DFT results

## monoclinic HfO2 (space group P21/c), Cu on Hf's site, charge -3
r2SCAN results
remark: such values missed their lab check
initial-state ΔEB(O 1s) w.r.t. perfect crystal (avg. of 2 atoms at r = 2.0 Å from defect center, lower-valued of 2 site types at this r): -0.90 eV
initial-state O 1s core-level binding energy shift relative to the pristine crystal for an atom 2.0 Å from the defect center (higher value of 2 inequivalent site types at that distance): -0.74 eV
O 1s XPS binding energy shift from the pristine host (initial-state approximation, one atom 2.5 Å away from the defect center): -1.18 eV
O 1s XPS binding energy shift from the pristine host (initial-state approximation, one atom 2.8 Å away from the defect center): -1.26 eV
O 1s XPS binding energy shift from the pristine host (initial-state approximation, one atom 2.9 Å away from the defect center): -1.09 eV
O 1s binding energy shift from the defect-free crystal in the initial-state approximation, for one atom 3.1 Å from the defect centre (lower value of 2 site types at this distance): -1.32 eV